Calculations on tetragonal BaMn₂Sb₂ [I4/mmm, no. 139] with r2SCAN+rVV10 shifted to the HSE06 gap yield a refractive index in the long-wavelength limit of 3.57, a high-frequency dielectric constant of 12.8, a refractive index n (λ = 589 nm) of 4.13, a long-wavelength birefringence of 0.174, a birefringence (λ = 589 nm) of 0.891 and an E_onset (direct absorption, α = 1/μm) of 1.09 eV.

Calculations on CaMgPBr [R-3m] with r2SCAN+rVV10 yield a size of the Br NMR quadrupolar coupling CQ of 10.4 MHz and a highest pure quadrupole resonance frequency of bromine of 5.20 MHz.